First-principles data

| Crystal | Space group | Case | Method | Result |
|---|---|---|---|---|
| Pu2Pt intermetallic | Pnma | (010) slab, 8.2 Å thick film | optPBE-vdW | density of states within about 0.2 eV of the Fermi level 4.544 states/eV per atom; spin polarisation near the Fermi level 84.94 %; largest spin moment on one atom 5.517 μB |
| Ti3Ir2NiInAl2 | Amm2 | - | r²SCAN | density of states within about 0.2 eV of the Fermi level 0.240 states/eV per atom |
| Ga2In2BAs5 | R3m | - | r²SCAN | density of states within about 0.2 eV of the Fermi level 0.030 states/eV per atom |
| Mg4GaSn5 | P4/mmm | - | LDA | density of states within about 0.2 eV of the Fermi level 0.405 states/eV per atom |
| UPS | P4/nmm | (100) surface, 9.3 Å film | PBEsol+D4 | density of states within about 0.2 eV of the Fermi level 1.781 states/eV per atom; spin polarisation near the Fermi level 78.22 %; largest spin moment on one atom 1.925 μB |
| IrRh2Zn | I4/mmm | - | LDA | density of states within about 0.2 eV of the Fermi level 0.761 states/eV per atom; mean Fermi velocity 3.479 10⁵ m/s |
| Pd2AgCuIn intermetallic | R3m | - | r2SCAN+rVV10 | density of states within about 0.2 eV of the Fermi level 0.404 states/eV per atom |
| magnesium silicide (Mg2Si) | P-62m | - | HSE06 | density of states within about 0.2 eV of the Fermi level 0.160 states/eV per atom |
| Ti2Ir intermetallic | I4/mmm | - | r²SCAN | density of states within about 0.2 eV of the Fermi level 0.389 states/eV per atom; mean Fermi velocity 4.731 10⁵ m/s |
| Mg2YAg intermetallic | F-43m | - | PBEsol | density of states within about 0.2 eV of the Fermi level 0.598 states/eV per atom; mean Fermi velocity 4.122 10⁵ m/s; shear modulus (Hill average) 25.49 GPa; Young's modulus (Hill average) 66.44 GPa; elastic constant C11 74.02 GPa; elastic constant C12 47.53 GPa |
| Ca4YSe5 | I4/m | (110) surface, 13.0 Å film | r2SCAN+rVV10 | density of states within about 0.2 eV of the Fermi level 0.257 states/eV per atom |
| Zr4GeC2As(11-20) | P-6m2 | 8.4 Å thick film | r²SCAN | density of states within about 0.2 eV of the Fermi level 0.360 states/eV per atom |
| LaRhPdSbAs | P4/nmm | - | HSE06 | density of states within about 0.2 eV of the Fermi level 0.303 states/eV per atom |
| ZrPtSi2 | Cmcm | (001) surface, 5.9 Å film | PBEsol | density of states within about 0.2 eV of the Fermi level 0.716 states/eV per atom |
| MgRh2Ni intermetallic | I-4m2 | (100) slab, 7.5 Å thick film | HSE06 | density of states within about 0.2 eV of the Fermi level 0.608 states/eV per atom |
| Rh5Cu | P4/mmm | (110) surface, 7.6 Å film | SOGGA | density of states within about 0.2 eV of the Fermi level 1.794 states/eV per atom |